{"formula": "a-HfO2 slab with 6.7 surface OH per nm²", "case": "N,N-dimethylaniline adsorbed, 1.19 nm² of surface per supercell", "xc": "transition-state theory on rev-vdW-DF2//r²SCAN+rVV10", "remark": "not checked against measurements; one patch of a glass that a learned potential made", "Arrhenius activation energy of molecular desorption at 250 °C [eV]": 0.84, "log10 k_des (k_des in s⁻¹) for desorption of the intact molecule at 150 °C": 8.7, "log10 k_des (k_des in s⁻¹) for desorption of the intact molecule at 250 °C": 10.6, "log10 k_des (k_des in s⁻¹) for desorption of the intact molecule at 350 °C": 11.9, "log10 k_des (k_des in s⁻¹) for desorption of the intact molecule at 450 °C": 12.8}
{"formula": "a-InGaZnO (In:Ga:Zn = 4:2:3)", "case": "O atom (bonded to 3 In and 1 Zn; 3.70 Å from the defect) at an O vacancy holding one H (charge -1; as H on metal; the missing O was bonded to 1 In, 1 Ga and 1 Zn; nearest metals Zn at 1.8 Å, In at 1.8 Å, In at 2.8 Å, In at 2.9 Å and Ga at 3.1 Å)", "xc": "r²SCAN", "remark": "not checked against measurements; a learned potential made the glass; metals trap two of the electrons, and in HSE06 such forms are almost never as stable as charge +1; without the cell's charged background, about 0.2 eV higher per unit of positive charge; with the core hole its sign may differ", "ΔEB(O 1s, initial state) with respect to the pristine-film O average [eV]": -0.27, "initial-state O 1s core-level binding energy shift relative to the same atom in the defect-free structure [eV]": -0.21}
{"formula": "rutile GeO2", "sg": "P42/mnm", "case": "N on O's site next to interstitial H, charge +1, spin 1/2, about Cs symmetry, nucleus: O with 3 Ge at 1.88 to 1.91 Å, 2.68 Å from the atom with the most spin, mean of 2 alike", "xc": "DD-PBE0 on HSE06 geometries", "¹⁷O isotropic hyperfine coupling constant [MHz]": -1.64, "A_dip(¹⁷O) (A∥ = A_iso + 2A_dip) [MHz]": -2.48, "nuclear quadrupole coupling constant of ¹⁷O [MHz]": 7.71, "Voronoi atomic spin population ρ [electrons]": 0.011}
{"formula": "porous organosilicate glass (SiCOH) with a CH3:Si ratio of 2:3 (Si27C18O45H54 model)", "case": "one Ne atom, one amorphous cell, at the diffusion path's bottleneck, nearest atom 2.89 Å from its center in the gas-free matrix, minimum penetrant–matrix distance Ne–O 2.94 Å", "xc": "rev-vdW-DF2 on r²SCAN+rVV10 geometries", "remark": "not checked against measurements; the glass is a bond-switching model; a lower path may be missing", "bottleneck energy of the easiest permeation path through the glass, relative to the permeant in vacuum [eV]": -0.06, "bottleneck energy of the easiest diffusion path through the glass, relative to the most stable site [eV]": 0.02}
{"formula": "step in which adsorbed Co(CO)3(NO) and adsorbed O react to give adsorbed Co(CO)2(NO) and adsorbed CO2 on Co(0001)", "xc": "optB88-vdW//rev-vdW-DF2", "remark": "this method puts whole depositions too far uphill; a ligand is bound by another atom than usual", "reaction energy relative to isolated adsorbed species, without coadsorbate interactions [eV]": 0.99}
{"formula": "Sc-site Si at the coincidence interface of Al3Sc(111) on O-terminated α-quartz SiO2(0001)", "case": "solute replacing Sc, d = 2.7 Å from the interface plane, solute density 1/0.87 nm⁻², coincidence cell 3:4, twist 30°, ε(SiO2) = 1.7%, 1.7%", "xc": "r²SCAN", "remark": "not checked against measurements; an idealized interface, with no sites tried inside the SiO2; the partner has distorted; a lower structure may exist", "bulk-to-segregation-site energy difference for the solute, substitutional in bulk Al3Sc as reference (negative = exothermic segregation) [eV]": -0.66}
{"formula": "reaction MoO(acac)2* → Mo(acac)2* + O* on Mo(110)", "case": "acac: acetylacetonate", "xc": "rev-vdW-DF2", "breaking Mo-O bond distance at the TS [angstrom]": 2.92, "magnitude of the TS imaginary frequency with the slab atoms held fixed [cm⁻¹]": 220, "net Bader charge of the adsorbate at the transition state [e]": -3.30, "ZPE correction to the forward barrier [eV]": -0.05}
{"formula": "layer of adsorbed F atoms on Si-terminated ZrSi2(021) (c < a < b setting)", "case": "slab area 0.92 × 10⁻¹⁴ cm² per cell", "xc": "optB88-vdW//rev-vdW-DF2", "remark": "not checked against measurements", "average formation energy per adsorbed species at 1.1 per square nanometre, relative to F2 in the gas phase [eV]": -4.23}
{"formula": "Pt(MeCp)Me3 adsorbed on bare Ir(111)", "case": "undissociated, 0.98 molecules/nm²", "xc": "r²SCAN+rVV10", "adsorbate net charge from Bader analysis [e]": 0.09, "change in work function on adsorption (ΔΦ) [eV]": -1.94}
{"formula": "bare MgO(100)", "case": "recoil ejection of O from the surface, kick along the outward normal to the O atom, which has 5 O-Mg bonds to the surface and is outermost, 1.41 nm² cell at 0 K, one trajectory after a recoil of 11.16 eV", "xc": "r²SCAN molecular dynamics", "site-projected magnetic moment of the O (atomic spheres) at 49.08 fs [Bohr magnetons]": 1.06, "site-projected magnetic moment of the O (atomic spheres) at 60.08 fs [Bohr magnetons]": 1.11}
{"formula": "amorphous SiBCN with 8% H (modelled as Si28B24N54C8H10)", "case": "reaction Si-C + H2 → Si-H + H-C of one molecule with one Si-C bond, at one 1.9 Å bond picked as typical, with the attacked Si bonded to 2 N and 2 C, and the leaving C to 2 B and 2 Si at angles of 95°, 115° and 130° to the bond", "xc": "transition-state theory on r²SCAN+rVV10", "remark": "not checked against measurements; the glass is a bond-switching model; other bonds change too; no tunnelling or back reaction", "base-10 logarithm of the ZPE-inclusive rate prefactor in s⁻¹ at 25 °C": 14.1, "base-10 logarithm of the ZPE-inclusive rate prefactor in s⁻¹ at 400 °C": 13.5, "base-10 logarithm of the ZPE-inclusive rate prefactor in s⁻¹ at 900 °C": 13.3}
{"formula": "CHCHC(O)CHC adsorbed on Ru(0001)", "xc": "rev-vdW-DF2", "q_ads (Bader) [e]": -1.27, "ΔΦ upon adsorption (1 adsorbate per 1.02 nm²) [eV]": -0.32, "wavenumber of the stiffest harmonic adsorbate mode [cm⁻¹]": 3050}
{"formula": "bare W(110)", "case": "reaction Si2Cl6 → Si(SiCl3)Cl2* + Cl* at a full inhibitor layer of (dimethylamino)trimethylsilane (bound by SiMe3(NMe2) → SiC5H14N* + ½ H2; 2.0 per nm²), 1.48 nm² cell", "xc": "optB88-vdW//r²SCAN+rVV10", "remark": "not checked against measurements; other bonds change too; the inhibitors move aside, over an unknown barrier", "reaction energy from the separated reactants to the adsorbed products [eV]": -3.31}
{"formula": "isolated neutral F–Co atom pair", "case": "lowest state found, referenced to the free atoms", "xc": "scalar-relativistic Hartree-Fock", "remark": "not checked against measurements", "pair interaction energy at an interatomic distance of 0.9 Å [eV]": 54.26, "pair interaction energy at an interatomic distance of 1 Å [eV]": 33.00, "pair interaction energy at an interatomic distance of 1.1 Å [eV]": 19.44, "pair interaction energy at an interatomic distance of 1.2 Å [eV]": 10.67, "pair interaction energy at an interatomic distance of 1.3 Å [eV]": 4.915, "pair interaction energy at an interatomic distance of 1.4 Å [eV]": 1.205}
{"formula": "antiparallel HfS2 bilayer at the midpoint of the sliding path from AbC AcB to AbC BaC", "case": "stacking order: bottom → top, anions: uppercase, doping: symmetric dual gate, carrier temperature: 300 K, geometry: fixed", "xc": "rev-vdW-DF2", "remark": "not checked against measurements", "electronic free energy relative to AbC AcB stacking with 3×10¹³ holes per cm² [meV per unit cell]": 11.45, "electronic free energy relative to AbC AcB stacking with 1×10¹³ holes per cm² [meV per unit cell]": 11.68, "electronic free energy relative to AbC AcB stacking with 0.3×10¹³ holes per cm² [meV per unit cell]": 11.72, "electronic free energy relative to AbC AcB stacking with no carriers [meV per unit cell]": 11.74, "electronic free energy relative to AbC AcB stacking with 0.3×10¹³ electrons per cm² [meV per unit cell]": 11.76, "electronic free energy relative to AbC AcB stacking with 1×10¹³ electrons per cm² [meV per unit cell]": 11.75}
{"formula": "amorphous InGaZnO4", "case": "Zn atom (bonded to 4 O; to 5 O without the defect; 3.73 Å from the defect) at interstitial H (charge +1; as a hydroxyl; nearest metals Ga at 2.3 Å, In at 2.7 Å, In at 2.8 Å, Ga at 2.8 Å and In at 3.0 Å)", "xc": "r²SCAN", "remark": "such values missed their lab check; a learned potential made the glass", "⁶⁷Zn quadrupole coupling constant (C_Q) [MHz]": -29.6, "asymmetry parameter η of the electric field gradient tensor": 0.83}
{"formula": "IrSi", "sg": "Pnma", "case": "free-standing 0.74 nm diameter [010] nanowire, 10 atoms per repeat, as Ir5Si5, 300 K, current along the wire", "xc": "r²SCAN", "remark": "not checked against measurements; magnetic here, unlike the bulk, perhaps spuriously; functionals differ widely on its moments; its moments gain little, and may vanish with more k-points", "ballistic Landauer conductance [G₀]": 2.97, "ballistic conductance per unit area [×10¹⁵ S/m²]": 0.528, "Sharvin conductance per unit area relative to the bulk value": 0.775, "electrical conductivity normalized to the bulk value for the same constant relaxation time": 0.462, "percentage of ballistic conductance carried by majority-spin electrons [%]": 59}
{"formula": "missing O atom with 2 F atoms added, near the boundary of amorphous SiO2 on amorphous InGaZnO4", "case": "6.4 angstroms inside the InGaZnO4 (amorphous) from interface 1", "xc": "HSE06", "remark": "one site in one model; a nearby site is lower; a lower state of another sort isn't counted; a lower structure may be missing; not checked against measurements", "total binding energy with respect to 2 isolated F atoms (positive = stable), Fermi level at the a-InGaZnO4 valence band edge [eV]": 4.00, "binding energy of 2 F relative to free atoms (positive = bound), with the Fermi level at midgap of amorphous InGaZnO4 [eV]": 6.62, "−ΔE for the capture of 2 free F atoms, EF at the CBM of a-InGaZnO4 [eV]": 9.25}
{"formula": "(110)-oriented θ-CuAl2 (Al-terminated)–F–θ-CuAl2 (Al2-terminated) sandwich with 11.5 interlayer atoms per nm²", "case": "bottom-to-top order, close-packed directions parallel", "xc": "RPBE", "remark": "the same calculation in r2SCAN missed its lab check; an idealized interface; the parted faces rebuild; a lower structure may exist", "work of separation at the weakest cut [J m-2]": 0.30}
{"formula": "structurally rearranged NH2- and NH-functionalized amorphous Si3N4 that has adsorbed 6.9 HF molecules per square nanometer", "case": "periodic surface cell, 1.16 nm² in area", "xc": "r²SCAN+rVV10", "remark": "a rebuilt layer, which a real surface needn't reach; one patch of a glass that a learned potential made", "pre-modification mean Bader charge of surface N that becomes bonded to 1 added H [e]": -2.13, "Q_Bader (mean, after modification) of surface N bonded to 1 added H [e]": -1.70, "average backbond length to Si before the modification for surface N bound to 1 of the added H (intact backbonds only) [angstrom]": 1.750, "avg. N-Si back bond length, modified surface, intact bonds, surface N with 1 added H [angstrom]": 1.719}
{"formula": "CH4 on 4H-polytype SiC(0001) whose top Si atoms each carry one OH", "case": "undissociated, 1.02 molecules/nm²", "xc": "r²SCAN+rVV10", "remark": "an idealized termination", "surface distortion energy [eV]": 0.00, "adsorbate contribution to the deformation energy [eV]": 0.00, "interaction energy (E_int) of the distorted fragments, adsorbate and surface [eV]": -0.13, "nonlocal correlation contribution to the adsorption energy (dispersion) [eV]": -0.09, "ΔZPE_ads [eV]": 0.02, "maximum adsorbate vibrational wavenumber (harmonic approximation) [cm⁻¹]": 3148}
{"formula": "host Ga-O bond close to the interface of an amorphous HfO2 film on amorphous InGa3Zn2O8", "case": "1.6 Å into the amorphous InGa3Zn2O8 from interface 2, total charge 0, reaction: among the atoms of Ga-O + H2, a step that breaks Ga-O, In-O, In-O, Hf-O, Hf-H and H-H and forms In-H, O-Hf and O-H", "xc": "HISS + transition-state theory with a kT/h prefactor", "remark": "one path at one site in one model; a more direct path may be much lower; the reactants have a lower arrangement; not checked against measurements", "decadic logarithm of the forward rate constant in 1/s, corrected for zero-point energy, at 125 °C": 0.1, "decadic logarithm of the forward rate constant in 1/s, corrected for zero-point energy, at 400 °C": 5.6}
{"formula": "gas-phase dissociative ionization e⁻ + InMe(SH) → InMe + SH⁺ + 2 e⁻", "xc": "r²SCAN-D4//ωB97X-D3(BJ)", "remark": "not checked against measurements", "thermochemical threshold at 0 K [eV]": 12.36}
{"formula": "wurtzite GaN", "sg": "P63mc", "case": "Si on Ga's site next to a vacancy of Ga, charge +1, spin 3/2, about C1 symmetry, nucleus: Ga with 4 N at 1.92 to 1.98 Å, 4.75 Å from the atom with the most spin", "xc": "HSE06", "remark": "a state with opposed spins is lower; the ground state is unsure; the isotropic part lacks core polarization", "gallium-69 hyperfine parameter along the principal axis of weakest coupling [MHz]": -34.5, "⁶⁹Ga principal hyperfine coupling constant (second largest in magnitude) [MHz]": -35.2, "largest-magnitude principal value of the ⁶⁹Ga hyperfine tensor [MHz]": -35.5}